Calculated properties

At the harmonic transition-state theory on r2SCAN+rVV10//rev-vdW-DF2 level, the reaction Ru(EtCp)2* + O* → Ru(EtCp)* + cyclo[C(CH2CH3)(O)CHCHCHCH]* on Ru(10-15) (remark: the same calculation in rev-vdW-DF2 missed its lab check on barriers; a much lower path may exist; only an estimate, as no saddle converged) shows a log10 of the forward rate constant in s⁻¹ at 200 °C, per site at unit coverages of -6.2, a log10 of the forward rate constant in s⁻¹ at 300 °C, per site at unit coverages of -3.0, a log10 of the forward rate constant in s⁻¹ at 400 °C, per site at unit coverages of -0.8 and a log10 of the site-normalized backward rate constant in s⁻¹ at unit coverages, 300 °C of -9.2.
At the harmonic transition-state theory on RPBE//rev-vdW-DF2 level, the decomposition of surface-bound CH₂CHCC to surface-bound CHCHCC and hydrogen adatom on Mo(321) shows a log10 of the forward rate coefficient in s⁻¹ at 200 °C of 7.8, a log10 of the forward rate coefficient in s⁻¹ at 300 °C of 8.8, a log10 of the forward rate coefficient in s⁻¹ at 400 °C of 9.4 and a log10 of the site-normalized backward rate constant in s⁻¹ at unit coverages, 300 °C of 4.4.
At the harmonic transition-state theory on RPBE//rev-vdW-DF2 level, PH₂* dissociation to PH* + H* over the hexagonal MoSi₂(101̄1) surface with Si termination (remark: the surface itself rearranges; the saddle is mainly another motion than the bond's breaking) shows a log10 of the forward rate coefficient in s⁻¹ at 200 °C of 6.1, a log10 of the forward rate coefficient in s⁻¹ at 300 °C of 7.3 and a log10 of the forward rate coefficient in s⁻¹ at 400 °C of 8.2.
At the harmonic transition-state theory on optB88-vdW//rev-vdW-DF2 level, AlH₃I_ad → AlH₂I_ad + H_ad on Al-terminated γ-TiAl (110) (remark: the same calculation in rev-vdW-DF2 missed its lab check on barriers; a bond is so stretched that an adsorbate may be little more than its pieces) shows a log10 of the forward rate coefficient in s⁻¹ at 200 °C of 11.6, a log10 of the forward rate coefficient in s⁻¹ at 300 °C of 11.9, a log10 of the forward rate coefficient in s⁻¹ at 400 °C of 12.1 and a log10 of the site-normalized backward rate constant in s⁻¹ at unit coverages, 300 °C of 9.8.